Calculated properties

Calculations on one impact of a neutral 50 eV Ar atom on rearranged form of amorphous Al2O3 with F (incident along the normal, on a line that passes 0.41 Å from Al 1.6 Å below the top and 1.94 Å from O 0.8 Å below the top, slab at 0 K, depths below the host's highest atom, negative above it) with r2SCAN molecular dynamics (remark: one trajectory, not a mean; a learned potential made the glass) yield a depth of the projectile (at 32.6 fs) of 0.84 Å, a depth of the projectile (at 50.4 fs) of 1.01 Å, a depth of the projectile (at 151 fs) of 0.74 Å, a depth of the projectile (at 210 fs) of -0.89 Å, a depth of the projectile (at 261.6 fs) of -2.48 Å and a depth of the projectile (at 314.4 fs) of -4.10 Å.
Calculations on one impact of a neutral 25 eV Ar atom on SiO₂(101) (α-cristobalite) with a surface Cl density of 4.9 nm⁻² (at normal incidence onto a 0 K slab, aimed 0.1 Å from the highest Si, flight line 0.79 Å from Cl (1.9 Å above the top) and 0.10 Å from Si (at the top), depth below the top host atom, heights above it negative) with r2SCAN molecular dynamics (remark: one trajectory, not a mean) yield a depth of the projectile (at 1.2 fs) of -5.45 Å, a depth of the projectile (at 7.1 fs) of -4.80 Å, a depth of the projectile (at 13 fs) of -4.16 Å, a depth of the projectile (at 19 fs) of -3.54 Å, a depth of the projectile (at 24.3 fs) of -3.12 Å and a depth of the projectile (at 29 fs) of -2.86 Å.
With r2SCAN molecular dynamics, we obtain for one impact of a neutral 25 eV Ar atom on Cl-terminated Si(111) (one Cl per surface Si atom) (normal incidence, impact parameter 1.72 Å to Cl (2.1 Å above the top) and 1.72 Å to Si (at the top), slab at 0 K, depths below the host's highest atom, negative above it) (remark: one trajectory, not a mean) a depth of the projectile (at 210.6 fs) of -5.10 Å.
Calculations on one impact of a neutral 50 eV Ar atom on fluorinated monoclinic HfO2(-111), with 18.3 F per nm² (incident along the normal, aimed at a point 0.1 Å from the highest atom, which is F, on a line that passes 0.08 Å from F 1.8 Å above the top and 0.69 Å from Hf at the top, slab at 0 K, depths below the host's highest atom, negative above it) with r2SCAN molecular dynamics (remark: one trajectory, not a mean) yield a depth of the projectile (at 0.8 fs) of -5.00 Å, a depth of the projectile (at 5 fs) of -4.35 Å, a depth of the projectile (at 9.2 fs) of -3.70 Å, a depth of the projectile (at 13.7 fs) of -3.06 Å, a depth of the projectile (at 17.1 fs) of -2.69 Å and a depth of the projectile (at 22.4 fs) of -2.40 Å.
Calculations on one impact of a neutral 5 eV F atom on unsupported monolayer h-BN (polar angle 0°, impact parameter 0.71 Å relative to the outermost B and 0.73 Å relative to the outermost N, 0 K, depth referenced to the highest host atom (negative above)) with r2SCAN molecular dynamics (remark: one trajectory, not a mean) yield a depth of the projectile (at 1.2 fs) of -2.96 Å, a depth of the projectile (at 9.6 fs) of -2.33 Å, a depth of the projectile (at 17.8 fs) of -1.70 Å, a depth of the projectile (at 27.7 fs) of -1.13 Å, a depth of the projectile (at 33.8 fs) of -1.11 Å and a depth of the projectile (at 74.4 fs) of -1.33 Å.
Calculations on one impact of a neutral 25 eV Ne atom on rearranged form of bare β-Si3N4(0001) (incident along the normal, aimed at a point 0.1 Å from the highest Si atom, on a line that passes 0.10 Å from Si 0.6 Å below the top and 1.66 Å from N at the top, slab at 0 K, depths below the host's highest atom, negative above it) with r2SCAN molecular dynamics (remark: one trajectory, not a mean) yield a depth of the projectile (at 35.7 fs) of -1.09 Å, a depth of the projectile (at 45.1 fs) of -1.67 Å and a depth of the projectile (at 54.4 fs) of -2.26 Å.
With r2SCAN molecular dynamics, we obtain for one impact of a neutral 8 eV He atom on pristine tungsten (100) surface (normally incident, aimed 1.29 Å from one top-layer W atom and 1.64 Å from another, substrate temperature 0 K, depths relative to the highest substrate atom, negative above it) (remark: one trajectory, not a mean) a depth of the projectile (at 0.7 fs) of -3.27 Å, a depth of the projectile (at 4 fs) of -2.62 Å, a depth of the projectile (at 7.4 fs) of -1.97 Å, a depth of the projectile (at 10.9 fs) of -1.33 Å, a depth of the projectile (at 14.9 fs) of -0.70 Å and a depth of the projectile (at 20.6 fs) of -0.25 Å.
Calculations on one impact of a neutral 15 eV Ar atom on Cl-terminated Si₀.₅Ge₀.₅(100)-(2×1) (one Cl per dimer atom) (normal incidence, aimed at a point 0.1 Å from the middle of the widest gap between the top atoms, trajectory passing 1.85 Å from a Ge atom 1.2 Å below the top and 0.23 Å from a Ge atom 2.5 Å below the top, slab at 0 K, depth measured down from the host's highest atom, negative above it) with r2SCAN molecular dynamics (remark: one trajectory, not a mean) yield a depth of the projectile (at 1.3 fs) of -4.58 Å, a depth of the projectile (at 8.9 fs) of -3.93 Å, a depth of the projectile (at 16.6 fs) of -3.28 Å, a depth of the projectile (at 24.3 fs) of -2.63 Å, a depth of the projectile (at 32.2 fs) of -1.98 Å and a depth of the projectile (at 40.2 fs) of -1.33 Å.